At the HSE06 level, Be_Al in α-aluminium oxide (charge +1, spin 1, about C1 symmetry, nucleus: Al with 6 O at 1.83 to 1.99 Å, 1.87 Å from the atom with the most spin) (remark: the isotropic part lacks core polarization) shows an isotropic ²⁷Al hyperfine coupling a of -13.4 MHz and an axial ²⁷Al hyperfine coupling b (A∥ = a + 2b) of 0.66 MHz.
At the r²SCAN on HSE06 geometries level, the (Hf_Al + Zn_Al) complex in aluminum nitride (charge -1, spin 1/2, about Cs symmetry, nucleus: Al with 4 N at 1.89 to 1.93 Å, 2.99 Å from the atom with the most spin, mean of 2 alike) (remark: the isotropic part lacks core polarization) shows an isotropic ²⁷Al hyperfine coupling a of 12.7 MHz and an axial ²⁷Al hyperfine coupling b (A∥ = a + 2b) of 7.81 MHz.